First-principles data

* rock-salt TlBr (Fm-3m): r2SCAN+rVV10 formation energy -0.92 eV per atom [observed: TlBr (Pm-3m): formation enthalpy -172.7 kJ/mol (298 K)]
* Zr₂BiSb₃ (P2₁/m): r2SCAN volume 24.9 Å³ per atom
* thallium perrhenate (I4₁/amd): r2SCAN energy above competing phases 32 meV/atom
* RuSi₄P₄ (P1): r2SCAN, on the structure from r2SCAN+rVV10, of the electrons alone refractive index in r2SCAN 3.671, birefringence in r2SCAN 0.102
* Cs₂RbAgI₄ (I4̄2m): r2SCAN+rVV10 theoretical band gap 3.61 eV
* K₂SnGeF₆ (Pm): an optimally tuned hybrid (PBE-based, with a spin-orbit correction) theoretical excess of the least direct gap over the band gap, by the optimally tuned hybrid 0.09 eV
* yttrium oxybromide (I4/mmm): r2SCAN+D4 density 4.40 g/cm³, energy above competing phases 18 meV/atom
* LiCu₃I₄ (P4̄3m): r2SCAN with spin-orbit coupling split-off energy of the valence edge in r2SCAN 0.419 eV, spin splitting at the valence edge in r2SCAN 3 meV, spin splitting at the conduction edge in r2SCAN 0.000 meV, Rashba coefficient of the conduction edge in r2SCAN 0.00 eV Å, valley splitting of the valence edge in r2SCAN 0.000 meV
* RbRuCl₆ (C2/c): r2SCAN+rVV10 net magnetic moment 0.00 μB per atom
* Zn₂ICl (P3m1): r2SCAN+rVV10 volume 27.1 Å³ per atom
* strontium iodide (Pnma): PBE density 4.21 g/cm³, energy above competing phases 13 meV/atom, cohesive energy 3.13 eV/atom [observed: SrI2 (Pbca): density 4.55 g/cm³, cohesive energy 225.5 kcal/mol]
* Li₈GeO₆ (R3̄): r2SCAN density 3.12 g/cm³, cohesive energy 4.26 eV/atom